Simulation summary

- Y2MnS4 [Cmc21]: r²SCAN rate of change of the band gap with pressure -67.5 meV/GPa, theoretical ∂Eg/∂(ln V) 5.09 eV, theoretical V(∂Eg^dir/∂V) 4.89 eV, fractional change in magnetic moment per fractional change in volume 0.12, bulk modulus under hydrostatic loading 75.4 GPa
- CdZnGe2As4 [No. 82]: r²SCAN rate of change of the band gap with pressure 90.2 meV/GPa, theoretical ∂Eg/∂(ln V) -5.89 eV, theoretical V(∂Eg^dir/∂V) -5.89 eV, bulk modulus under hydrostatic loading 65.3 GPa
- melilite-type Ca2BeSi2O7: r²SCAN rate of change of the band gap with pressure 36.3 meV/GPa, theoretical ∂Eg/∂(ln V) -4.28 eV, theoretical V(∂Eg^dir/∂V) -4.64 eV, bulk modulus under hydrostatic loading 118 GPa
- Ba7As4O [No. 12]: r²SCAN+rVV10 rate of change of the band gap with pressure -46.8 meV/GPa, theoretical ∂Eg/∂(ln V) 1.35 eV, theoretical V(∂Eg^dir/∂V) 1.49 eV, bulk modulus under hydrostatic loading 28.7 GPa
- C7H4N2F2 [No. 2]: r²SCAN+rVV10 rate of change of the band gap with pressure -102 meV/GPa, theoretical ∂Eg/∂(ln V) 1.29 eV, theoretical V(∂Eg^dir/∂V) 1.33 eV, bulk modulus under hydrostatic loading 12.6 GPa
- K3InCl6 [No. 14]: r²SCAN+rVV10 rate of change of the band gap with pressure 55.5 meV/GPa, theoretical ∂Eg/∂(ln V) -1.20 eV, theoretical V(∂Eg^dir/∂V) -1.20 eV, bulk modulus under hydrostatic loading 21.5 GPa
- Ba3O2(PO4) [No. 8]: r²SCAN rate of change of the band gap with pressure -21.5 meV/GPa, theoretical ∂Eg/∂(ln V) 1.02 eV, theoretical V(∂Eg^dir/∂V) 1.31 eV, fractional change in magnetic moment per fractional change in volume 0.06, bulk modulus under hydrostatic loading 47.2 GPa
- Li8CoO6 [No. 185]: r²SCAN+U rate of change of the band gap with pressure -8.0 meV/GPa, theoretical ∂Eg/∂(ln V) 0.64 eV, theoretical V(∂Eg^dir/∂V) 0.43 eV, fractional change in magnetic moment per fractional change in volume 0.02, bulk modulus under hydrostatic loading 79.9 GPa
- LiGaSiO4 [No. 146]: r²SCAN rate of change of the band gap with pressure 38.6 meV/GPa, theoretical ∂Eg/∂(ln V) -3.77 eV, theoretical V(∂Eg^dir/∂V) -3.65 eV, bulk modulus under hydrostatic loading 97.9 GPa
- Ca2Mg(BO3)2 [C2/m]: r²SCAN rate of change of the band gap with pressure 23.7 meV/GPa, theoretical ∂Eg/∂(ln V) -2.85 eV, theoretical V(∂Eg^dir/∂V) -3.13 eV, bulk modulus under hydrostatic loading 120 GPa
- Mg3MoN4 [No. 12]: r²SCAN rate of change of the band gap with pressure -69.1 meV/GPa, theoretical ∂Eg/∂(ln V) 7.06 eV, theoretical V(∂Eg^dir/∂V) 3.80 eV, bulk modulus under hydrostatic loading 102 GPa
- MnH2CPO6 [No. 12]: r²SCAN+U rate of change of the band gap with pressure -125 meV/GPa, theoretical ∂Eg/∂(ln V) 7.01 eV, theoretical V(∂Eg^dir/∂V) 6.69 eV, fractional change in magnetic moment per fractional change in volume 0.02, bulk modulus under hydrostatic loading 56.1 GPa
- Ba2YbNbO6 (barium ytterbium niobate) [No. 225]: r²SCAN rate of change of the band gap with pressure 6.7 meV/GPa, theoretical ∂Eg/∂(ln V) -1.01 eV, theoretical V(∂Eg^dir/∂V) -1.06 eV, fractional change in magnetic moment per fractional change in volume 0.01, bulk modulus under hydrostatic loading 151 GPa
- CaSb4O4(SO4)2(OH)2·2H2O [C2/c]: r²SCAN+rVV10 rate of change of the band gap with pressure 31.5 meV/GPa, theoretical ∂Eg/∂(ln V) -1.41 eV, theoretical V(∂Eg^dir/∂V) -1.69 eV, bulk modulus under hydrostatic loading 44.7 GPa
- KPbO2 [P-1]: r²SCAN rate of change of the band gap with pressure 6.5 meV/GPa, theoretical ∂Eg/∂(ln V) -0.22 eV, theoretical V(∂Eg^dir/∂V) 1.82 eV, bulk modulus under hydrostatic loading 33.1 GPa
- Cs2Rb2CdP2 [No. 166]: r²SCAN+rVV10 rate of change of the band gap with pressure 104 meV/GPa, theoretical ∂Eg/∂(ln V) -1.65 eV, theoretical V(∂Eg^dir/∂V) -2.42 eV, bulk modulus under hydrostatic loading 15.8 GPa
- Zn2GeSiAs4 [I-4]: r²SCAN rate of change of the band gap with pressure 36.1 meV/GPa, theoretical ∂Eg/∂(ln V) -2.64 eV, theoretical V(∂Eg^dir/∂V) -6.69 eV, bulk modulus under hydrostatic loading 73.3 GPa
- C14H14CdN2O5 [P-1]: r²SCAN+rVV10 rate of change of the band gap with pressure -72.9 meV/GPa, theoretical ∂Eg/∂(ln V) 1.02 eV, theoretical V(∂Eg^dir/∂V) 1.02 eV, bulk modulus under hydrostatic loading 14.0 GPa
- ZnNiF4 [No. 2]: r²SCAN+U rate of change of the band gap with pressure 9.3 meV/GPa, theoretical ∂Eg/∂(ln V) -0.76 eV, theoretical V(∂Eg^dir/∂V) -0.79 eV, fractional change in magnetic moment per fractional change in volume 0.01, bulk modulus under hydrostatic loading 81.3 GPa
- C12H30N4O4 [P-1]: r²SCAN+rVV10 rate of change of the band gap with pressure 7.4 meV/GPa, theoretical ∂Eg/∂(ln V) -0.11 eV, theoretical V(∂Eg^dir/∂V) -0.31 eV, bulk modulus under hydrostatic loading 14.1 GPa
- Ca2Fe(PO4)2·4H2O [P-1]: r²SCAN+U rate of change of the band gap with pressure -15.2 meV/GPa, theoretical ∂Eg/∂(ln V) 1.07 eV, theoretical V(∂Eg^dir/∂V) 1.10 eV, fractional change in magnetic moment per fractional change in volume 0.00, bulk modulus under hydrostatic loading 70.4 GPa
- Ag2HgSiTe4 [No. 121]: r²SCAN+rVV10 rate of change of the band gap with pressure 47.0 meV/GPa, theoretical ∂Eg/∂(ln V) -2.25 eV, theoretical V(∂Eg^dir/∂V) -2.25 eV, bulk modulus under hydrostatic loading 47.9 GPa
- LiMg(NH3)2(BH4)3 [No. 176]: r²SCAN rate of change of the band gap with pressure 194 meV/GPa, theoretical ∂Eg/∂(ln V) -3.39 eV, theoretical V(∂Eg^dir/∂V) -3.39 eV, bulk modulus under hydrostatic loading 17.5 GPa
- TlDyTe2 [No. 166]: r²SCAN+rVV10 (remark: 4f levels left out) rate of change of the band gap with pressure -151 meV/GPa, theoretical ∂Eg/∂(ln V) 5.53 eV, theoretical V(∂Eg^dir/∂V) 3.82 eV, bulk modulus under hydrostatic loading 36.6 GPa